crystal; space group; system; theory; remark; result
ordered In0.5Ga0.5S; -; isolated sheet, uniaxial Δa/a_0 = -0.5%, with a the shortest lattice vector; PBEsol; -; IP 6.22 eV
PtNiGe2; Pmc21; -2% uniaxial strain along [001]; PBE; -; "maximum first-shell Pt–neighbour separation r_max 2.973 Å; average transverse strain 0.797 %"
NbCrAlC; P63mc; -; PET-OMat-S (machine-learned potential); -; "Hill-averaged shear modulus G_H 105.2 GPa; Hill-averaged Young's modulus 257.5 GPa; elastic stiffness c11 289.0 GPa; elastic stiffness c12 81.60 GPa; elastic stiffness c13 101.1 GPa; elastic stiffness c33 253.9 GPa"
InGaZnO4; R3m, No. 160; shear strain of +3.38% between the [0001] and [1-100] directions; PBEsol; -; "mean distance to the closest neighbouring atom 1.984 Å; min. Ga–1NN distance 1.915 Å; maximum first-shell Ga–neighbour separation r_max 1.974 Å"
MgPb3O4; I4mm; -; LDA; -; average volume per atom 18.0 Å³/atom
Pt2NiCu9; P4/mmm; -1% biaxial strain in the (110) plane; PW91; -; average volume per atom 12.3 Å³/atom
cubic spinel CdIn2O4; -; +1.5% strain applied along the [110] axis; WC; -; "strain energy per atom 1.161 meV per atom; axial stress under uniaxial loading (tensile positive) 1.850 GPa"
HfTa2C3; P-3m1, No. 164; -; PBE; -; formation enthalpy -0.79 eV atom⁻¹
HfSiO4; I4_1md, No. 109; -; revTPSS; -; effective mass of electrons 1.31 m₀
NaMgBi; P4/nmm, No. 129; -; PET-MAD-S 1.6 (machine-learned potential); -; "Hill-averaged shear modulus G_H 18.14 GPa; Hill-averaged Young's modulus 44.56 GPa; elastic stiffness c11 59.65 GPa; elastic stiffness c12 5.44 GPa; elastic stiffness c13 15.41 GPa; elastic stiffness c33 54.23 GPa"
NaC12; P6/mmm, No. 191; -; vdW-DF-cx; -; DOS near E_F (about ±0.4 eV) 0.130 states/eV per atom
ordered Hg0.25Zn0.75Te; P3m1, No. 156; -; HSE06@PBE; -; calculated lowest direct band-gap energy E_dir 0.999 eV
Zr2Ag; I4/mmm, No. 139; at p = 4.5 GPa; WC; -; "DOS near E_F (about ±0.2 eV) 0.687 states/eV per atom; average v_F 4.094 10⁵ m/s"
Ru3RhCo2Al6; Cm, No. 8; biaxial ε_∥ = -2.4%, (001) plane; PBEsol; doubtful; DOS near E_F (about ±0.4 eV) 0.455 states/eV per atom
Sc3AlO6; R3; -; SevenNet-l3i5 (machine-learned potential); without LO-TO splitting; ω_max(Γ) 645 cm⁻¹
Ta2NbCN2; Cm; Cm order with 56% unlike pairs; optB88-vdW; doubtful: it includes the strain energy of another functional's geometry; formation enthalpy -1.04 eV atom⁻¹